Computed values

Ge_As at the As core of the perfect 60° dislocation in gallium arsenide (GaAs) (F-43m, #216) (Burgers vector 1/2⟨110⟩, line along ⟨110⟩, glide plane (111), core structure: glide set, with a 5/7 ring and a single period, one defect per 16.0 Å of line) was studied in HSE06 on r2SCAN geometries (remark: not checked against measurements), where its stable q (core site, EF − EV = Eg/2) equals 1 e and its equilibrium charge state q in the bulk for EF = E_VBM + Eg/2 equals -1 e. Se substituting for N at an a-type threading edge dislocation (TED) in gallium nitride (GaN) (P63mc, #186) (Burgers vector 1/3⟨11-20⟩, line along [0001], glide plane (1-100), core structure: 8 ring, one defect per 10.4 Å of line) was studied in HSE06 on r2SCAN geometries (remark: not checked against measurements), where its stable q (core site, EF − EV = Eg/2) equals 1 e, its equilibrium charge state q in the bulk for EF = E_VBM + Eg/2 equals 1 e, its core-site defect level (+1/0) above bulk Ev equals 2.08 eV and its core-site defect level (0/-1) above bulk Ev equals 2.12 eV. Ir on Si's site at the 90° Shockley partial in Si (Fd-3m) (Burgers vector 1/6⟨112⟩, line along ⟨110⟩, glide plane (111), core structure: glide set, with the double-period reconstruction, one defect per 15.4 Å of line) was studied in HSE06 on r2SCAN geometries (remark: not checked against measurements), where its stable q (core site, EF − EV = Eg/2) equals -1 e, its equilibrium charge state q in the bulk for EF = E_VBM + Eg/2 equals 1 e, its core-site defect level (+1/0) above bulk Ev equals 0.15 eV, its core-site defect level (0/-1) above bulk Ev equals 0.25 eV, its +1/0 charge-state transition energy in the bulk crystal, away from the dislocation, referenced to the bulk valence band edge equals 0.61 eV and its 0/-1 charge-state transition energy in the bulk crystal, away from the dislocation, referenced to the bulk valence band edge equals 0.93 eV.